Within DFT (LDA), TiO2-II (space group Pbcn) (+0.5% uniaxial strain along [001]) (remark: doubtful) is found to have a CBM effective mass of 1.85 m_e. Experiment gives unstrained TiO2 (anatase, I41/amd) an electron mass of 1 m_e (single crystal).

InGa2N3 (space group #146) was studied in DFT (r2SCAN), where its CBM effective mass equals 0.12 m_e.

MoW3Se6Te2 (space group #25) ([010], [001] shear strain component = +5.4%) was studied in optB88-vdW, where its CBM effective mass equals 0.72 m_e.

Within DFT-PBE, Hf2SiN4 (space group Imma) is found to have a CBM effective mass of 0.35 m_e.

Within LAK, Pb4ZrGe5 (space group #82) (remark: doubtful: the gap is so narrow that the bands may be inverted) is found to have a CBM effective mass of 0.31 m_e.

Within rev-vdW-DF2, Mo3WSe8 (space group Imm2) (remark: doubtful) is found to have a CBM effective mass of 0.55 m_e.

HfTiO4 (space group Pnc2) (-1.2% biaxial strain in the (001) plane) was studied in LAK (remark: doubtful), where its CBM effective mass equals 2.07 m_e.

Within SCAN, Na2LiS3 (space group Amm2) is found to have a CBM effective mass of 0.36 m_e.

Pb2MgMoO6 (space group I4/m) was studied in DFT (LDA), where its CBM effective mass equals 0.97 m_e.

Ag5Cl3I2 (space group #71) (ε_biax = +3% in the (001) plane) was studied in DFT-PBEsol, where its CBM effective mass equals 0.20 m_e.

ScB2N3 (space group #42) was studied in DFT (LDA) (remark: doubtful: the gap is so narrow that the bands may be inverted), where its CBM effective mass equals 0.48 m_e.

Within DFT-PBEsol, AgSrSBr (space group #129) is found to have a CBM effective mass of 0.33 m_e.

Within SCAN, GeSiO4 (space group #150) (under an applied pressure of 9 GPa) is found to have a CBM effective mass of 0.52 m_e.

Sn2GeSiO8 (space group Cmmm) (-2% uniaxial strain along [010]) was studied in DFT-PBEsol, where its CBM effective mass equals 0.23 m_e.

Ti2CaBaO6 (space group #38) (ε_biax = -0.5% in the (001) plane) was studied in DFT (r2SCAN), where its CBM effective mass equals 0.71 m_e.

Within DFT-PBE, Sc2Sn2Se5 (space group #8) is found to have a CBM effective mass of 0.89 m_e.

Within DFT-PBE, LaScO3 (lanthanum scandate) (space group #167) (remark: doubtful) is found to have a CBM effective mass of 1.25 m_e.

chalcopyrite BeSiAs2 was studied in PBE+D2 (remark: doubtful), where its CBM effective mass equals 0.32 m_e.

GeSi2O6 (space group #21) was studied in DFT (r2SCAN), where its CBM effective mass equals 0.53 m_e.

Within DFT-PBEsol, α-alumina (space group #167) is found to have a CBM effective mass of 0.37 m_e.

GaInAl2O6 (space group #164) (same cell size and shape as Sc2InGaO6) was studied in DFT (LDA), where its CBM effective mass equals 0.22 m_e.

Y3Au3Sb4 (space group I-43d) (+2.4% biaxial strain in the (001) plane) was studied in DFT-PBEsol, where its CBM effective mass equals 0.26 m_e.

GeSi2 (space group #12) (uniaxial [100] strain of +3%) was studied in DFT-PBE (remark: doubtful: the gap is so narrow that the bands may be inverted), where its CBM effective mass equals 0.19 m_e.

Within DFT-PBEsol, Ga5P4As (space group #160) (uniaxial [1-100] strain of +1.6%) is found to have a CBM effective mass of 0.19 m_e.

Within DFT-PBEsol, Zn5S2Te3 (space group R3m) (-0.75% uniaxial strain along [1-100]) (remark: doubtful: the gap is so narrow that the bands may be inverted) is found to have a CBM effective mass of 0.10 m_e.

tetragonal SrZrO3 (space group I4/mcm) was studied in GLLB-SC, where its CBM effective mass equals 0.77 m_e.

Within DFT-PBEsol, cubic gallium nitride is found to have a CBM effective mass of 0.16 m_e. Experiment gives GaN (F-43m) an electron mass of 0.15 m_e (zincblende, band edge).

Within DFT-PBE, InGaZnO4 (space group R3m) (+0.8% biaxial strain in the (0001) plane) is found to have a CBM effective mass of 0.18 m_e. In experiments on unstrained InGaZnO4 (amorphous), the electron mass is 0.34 m_e.

Within DFT-PBEsol, LiAlH4 (space group I41/a) is found to have a CBM effective mass of 0.49 m_e.

Within DFT-PBEsol, Al4GaYN6 (space group #8) (same cell size and shape as ScGaAl4N6) is found to have a CBM effective mass of 0.29 m_e.

Within DFT-PBEsol, SnBaP2O8 (space group #164) is found to have a CBM effective mass of 0.58 m_e.

AlIn2Sc2N5 (space group #12) (uniaxial [010] strain of +1.5%, laterally clamped) was studied in DFT (r2SCAN), where its CBM effective mass equals 0.57 m_e.